Simulation summary

1. splitting of SiH3SiH2* into SiH3* and SiH2* on the Mo3Si(110) surface with silicon as the outermost layer: harmonic transition-state theory on r²SCAN+rVV10//rev-vdW-DF2 (remark: the same calculation in rev-vdW-DF2 missed its lab check on barriers) log10 of the backward rate constant in s⁻¹ (300 °C, per site at unit coverages) 6.4
2. OH-terminated amorphous Al2O3 (7.2 OH nm⁻²), full inhibitor layer of hexafluoroacetylacetone (enol) (bound by Hhfac + OH* → C5HO2F6* + H2O), 1.11 nm² slab cell, inhibitor loading 2.7 molecules/nm²: ωB97M-V//r²SCAN+rVV10 (remark: r2SCAN+rVV10 missed its lab check on layers' densities and losses; one patch of a glass that a learned potential made; the slab has a lower form) mean reaction energy per molecule -0.65 eV, reaction energy of putting back the most weakly held molecule 0.03 eV
3. electron-attachment-induced fragmentation of vapor-phase RhOF2 into RhOF⁻ and neutral F: B2GP-PLYP-D3(BJ)//ωB97X-D3(BJ) (remark: not checked against measurements) thermochemical threshold energy at 0 K 0.79 eV
4. HfOF2 (amorphous), reaction Hf(hfac)2* + F* + Hhfac(g) → Hf(hfac)3* + HF(g) at a top Hf atom (originally bonded to 6 F), in-plane supercell area: 1.39 nm2: HSE06-D3(BJ)//r²SCAN+rVV10 (remark: not checked against measurements; a state may be metastable; crowded by its periodic images; one site of one small amorphous model) reaction energy of the ligand's uptake 0.39 eV
5. WSe2 (5 layers, AbA BcB CaC AbA BcB stacking order), stacking listed bottom to top, anions in uppercase: LDA (remark: not checked against measurements) calculated band gap 0.92 eV
6. tungsten carbide (WC) (space group P-6m2, #187), structure type WC, shear plane (10-10), shear direction [-12-10], other σij = 0: r2SCAN strain normal to the plane (at 1.4% shear strain) 0.0 %, strain normal to the plane (at 3.5% shear strain) 0.1 %, strain normal to the plane (at 7% shear strain) 0.5 %, strain normal to the plane (at 10.5% shear strain) 1.1 %, strain normal to the plane (at 14% shear strain) 1.8 %, strain normal to the plane (at 17.5% shear strain) 2.7 %
7. gas-phase dissociative electron attachment e⁻ + SiMe2Br → SiMeBr⁻ + CH3: ωB97M-V//ωB97X-D3(BJ) (remark: not checked against measurements) thermochemical threshold energy at 0 K 1.41 eV
8. YZn5 (space group P6/mmm, #191), at the r2SCAN equilibrium geometry: LAK + Boltzmann transport with a constant mean free path (remark: the same calculation in r2SCAN missed its lab check) apparent carrier density from the size of the mean Hall coefficient at 295 K 3.09 ×10²² cm⁻³, Hall mobility at 295 K per nm of mean free path 1.43 cm²/(V s)
9. amorphous oxide with a metal composition of In:Ga:Zn = 1:3:2, O atom (neighbours Ga at 1.92 Å (which has 4 O), Ga at 1.92 Å (3 O), Zn at 2.00 Å (4 O), Zn at 2.03 Å (5 O); 2.89 Å from the defect) at an O vacancy (charge +1; the missing O was bonded to 1 In, 1 Ga and 1 Zn; nearest metals Zn at 1.7 Å, Ga at 1.9 Å, In at 2.6 Å, Ga at 3.0 Å and Ga at 3.0 Å): HSE06 on r²SCAN geometries (remark: a learned potential made the glass; this form is never the stable one in HSE06) net s spin on the atom (in its PAW sphere) 0.006 electrons, net p spin on the atom (in its PAW sphere) 0.048 electrons
10. isolated slab with 8 metal-atom layers built from bulk ferroelectric Pca21 ZrO2 in the (011) orientation, polar c axis, 38 Å² surface cell with 2 H2O adsorbed per face and 1 H⁺ moved from the P+ face to the P− face: PBEsol on r²SCAN+rVV10 geometries (remark: not checked against measurements) surface energy (mean of both faces, relative to the crystal and free H2O at 0 K) 0.21 J/m2, energy relative to the bulk monoclinic (P21/c) phase and free H2O at 0 K 113.8 meV per cation, energy of the crystal that it was cut from relative to the bulk monoclinic (P21/c) phase 52.3 meV per cation
11. amorphous oxide with a metal composition of In:Ga:Zn = 2:2:1, O atom (bonded to 2 In and 1 Ga; 3.62 Å from the defect) at interstitial H (charge -1; as a hydroxyl; nearest metals Zn at 2.4 Å, Ga at 2.5 Å, In at 2.5 Å, In at 3.0 Å and Ga at 3.2 Å): HSE06 on r²SCAN geometries (remark: such values missed their lab check; a learned potential made the glass; it may ionize in a larger cell; metals trap two of the electrons, and in HSE06 such forms are almost never as stable as charge +1) quadrupole coupling C_Q of ¹⁷O 3.68 MHz
12. AlHI(a) → AlI(a) + H(a) on the Mo(110) facet: harmonic transition-state theory on RPBE//rev-vdW-DF2 (remark: an adsorbate has partly split) log10 of the forward rate constant in s⁻¹ (200 °C) 12.9, log10 of the forward rate constant in s⁻¹ (300 °C) 12.9, log10 of the forward rate constant in s⁻¹ (400 °C) 12.9